Simulation summary

Calculations on Tm on Ni's site in Ta2Ni3S8 (Pbam) (site 4g at 0.15 0.27 0) with r2SCAN with HSE06 band edges (remark: further charges may be stable) yield an unpaired electron count excluding 4f shells at charge +1 of 0.00 and an unpaired electron count excluding 4f shells at charge 0 of 1. With r2SCAN with HSE06 band edges, we obtain for the point defect Ho_{Y} in CuY₃SiS₇ (P6₃, #173) an unpaired electron count excluding 4f shells at charge +1 of 1 and an unpaired electron count excluding 4f shells at charge 0 of 0.00. With r2SCAN with HSE06 band edges, we obtain for the point defect V_{Nd} in PbFCl-type NdSF (remark: further charges may be stable) an unpaired electron count excluding 4f shells at charge +3 of 0.00, an unpaired electron count excluding 4f shells at charge +1 of 0.00, an unpaired electron count excluding 4f shells at charge -1 of 0.00, an unpaired electron count excluding 4f shells at charge -2 of 1 and an unpaired electron count excluding 4f shells at charge -3 of 0.00. Calculations on the point defect Gd_{Ag} in NbCu₂AgSe₄ (P4̄2m, #111) with r2SCAN+rVV10 with HSE06 band edges yield an unpaired electron count excluding 4f shells at charge +2 of 0.00, an unpaired electron count excluding 4f shells at charge +1 of 1 and an unpaired electron count excluding 4f shells at charge -1 of 1. With r2SCAN with HSE06 band edges, we obtain for Ho on Sc's site in ScGa3N4 (Cm) an unpaired electron count excluding 4f shells at charge +1 of 1 and an unpaired electron count excluding 4f shells at charge 0 of 0.00. Calculations on the point defect Tb_{Cs} in DyTb₂Cs₃S₆ (C2/m, #12) (site 4g at 0 0.33 0) with r2SCAN+rVV10 with HSE06 band edges (remark: further charges may be stable) yield an unpaired electron count excluding 4f shells at charge +2 of 0.00 and an unpaired electron count excluding 4f shells at charge +1 of 1. With r2SCAN with HSE06 band edges, we obtain for the point defect Sm_{La} in tetragonal LaOF (P4/nmm, #129) an unpaired electron count excluding 4f shells at charge 0 of 0.00 and an unpaired electron count excluding 4f shells at charge -1 of 1. With r2SCAN with HSE06 band edges, we obtain for the point defect Gd_{Ba} in BaAl₂O₇B₂ (R32, #155) an unpaired electron count excluding 4f shells at charge +1 of 0.00, an unpaired electron count excluding 4f shells at charge 0 of 1 and an unpaired electron count excluding 4f shells at charge -1 of 0.00. Calculations on the point defect V_{Tb} in TbKS₂ (R3̄m, #166) with r2SCAN+rVV10 with HSE06 band edges (remark: further charges may be stable) yield an unpaired electron count excluding 4f shells at charge +3 of 0.00, an unpaired electron count excluding 4f shells at charge +1 of 0.00, an unpaired electron count excluding 4f shells at charge -2 of 1 and an unpaired electron count excluding 4f shells at charge -3 of 0.00. Calculations on Tm on Pd's site in Li2PdO2 (Immm) with r2SCAN with HSE06 band edges (remark: further charges may be stable) yield an unpaired electron count excluding 4f shells at charge +1 of 0.00 and an unpaired electron count excluding 4f shells at charge 0 of 1. Calculations on the point defect Ho_{Ba} in Ti₃Ba₄O₁₀ (Fmm2, #42) (site 8c at 0 0.07 0) with r2SCAN with HSE06 band edges (remark: further charges may be stable) yield an unpaired electron count excluding 4f shells at charge +1 of 0.00 and an unpaired electron count excluding 4f shells at charge 0 of 1. Calculations on the point defect Tb_{Ba} in Ba₂Si₅N₈ (Pmn2₁, #31) (site 2a at 0 0.14 0.37) with r2SCAN with HSE06 band edges (remark: further charges may be stable) yield an unpaired electron count excluding 4f shells at charge +1 of 0.00 and an unpaired electron count excluding 4f shells at charge -1 of 2. With r2SCAN with HSE06 band edges, we obtain for Sm on Sr's site in SrSi7P10 (P1) an unpaired electron count excluding 4f shells at charge +1 of 0.00 and an unpaired electron count excluding 4f shells at charge 0 of 1. Calculations on the point defect V_{Er} in ErKO₂ (R3̄m, #166) with r2SCAN with HSE06 band edges yield an unpaired electron count excluding 4f shells at charge -2 of 1 and an unpaired electron count excluding 4f shells at charge -3 of 0.00. Calculations on the point defect Nd_{K} in Nb₃KO₈ (Cmcm, #63) with r2SCAN with HSE06 band edges (remark: further charges may be stable) yield an unpaired electron count excluding 4f shells at charge +2 of 0.00 and an unpaired electron count excluding 4f shells at charge +1 of 1. With r2SCAN with HSE06 band edges, we obtain for the point defect K_{Er} in K₃ErSi₃O₁₀H₂ (Pnma, #62) (remark: further charges may be stable) an unpaired electron count excluding 4f shells at charge -1 of 1 and an unpaired electron count excluding 4f shells at charge -2 of 0.00. With r2SCAN+rVV10 with HSE06 band edges, we obtain for Zr on Pr's site in Rb3Pr3P4S16 (P-1) (site 2i at 0.27 0.98 0.53) an unpaired electron count excluding 4f shells at charge +1 of 0.00, an unpaired electron count excluding 4f shells at charge 0 of 1 and an unpaired electron count excluding 4f shells at charge -1 of 0.00. Calculations on Dy on Au's site in Au3NbTe4 (P-43m) with r2SCAN+rVV10 with HSE06 band edges yield an unpaired electron count excluding 4f shells at charge +2 of 0.00, an unpaired electron count excluding 4f shells at charge +1 of 1 and an unpaired electron count excluding 4f shells at charge 0 of 0.00. Calculations on Mg on Ho's site in Ba2Ho(BO3)2Cl (P21/m) with r2SCAN with HSE06 band edges (remark: further charges may be stable) yield an unpaired electron count excluding 4f shells at charge 0 of 1 and an unpaired electron count excluding 4f shells at charge -1 of 0.00. Calculations on the point defect Gd_{Cs} in Al₂Cs₃Sb₃ (P2₁/m, #11) (site 2e at 0.96 0.25 0.6) with r2SCAN+rVV10 with HSE06 band edges yield an unpaired electron count excluding 4f shells at charge +2 of 0.00, an unpaired electron count excluding 4f shells at charge +1 of 1 and an unpaired electron count excluding 4f shells at charge 0 of 0.00. Calculations on the point defect Pm_{Zn} in BeZn₃Te₄ (I4̄2m, #121) (site 2a at 0 0 0) with r2SCAN+rVV10 with HSE06 band edges yield an unpaired electron count excluding 4f shells at charge +1 of 0.00, an unpaired electron count excluding 4f shells at charge 0 of 1, an unpaired electron count excluding 4f shells at charge -1 of 0.00 and an unpaired electron count excluding 4f shells at charge -2 of 1. Calculations on a samarium atom occupying a magnesium lattice site in olivine-type Mg2SiS4 (4c lattice site at (0.23, 0.25, 0.49) in reduced coordinates) with r2SCAN with HSE06 band edges yield an unpaired electron count excluding 4f shells at charge +1 of 0.00, an unpaired electron count excluding 4f shells at charge 0 of 1 and an unpaired electron count excluding 4f shells at charge -1 of 0.00. Calculations on the point defect Dy_{Cd} in CdErCsTe₃ (Cmcm, #63) with r2SCAN+rVV10 with HSE06 band edges (remark: further charges may be stable) yield an unpaired electron count excluding 4f shells at charge +1 of 0.00 and an unpaired electron count excluding 4f shells at charge 0 of 1.